{"formula": "Ca5Al9", "sg": "R-3m", "xc": "the RPA on formation and cohesion (on r2SCAN's orbitals)", "atomisation energy per atom within the random phase approximation (RPA) [eV/atom]": 2.93, "ACFDT-RPA formation energy [eV/atom]": -0.31}
{"formula": "Pd4Zn3Al", "sg": "I4/mmm", "xc": "the RPA on formation and cohesion (on r2SCAN's orbitals)", "atomisation energy per atom within the random phase approximation (RPA) [eV/atom]": 3.31, "ACFDT-RPA formation energy [eV/atom]": -0.70}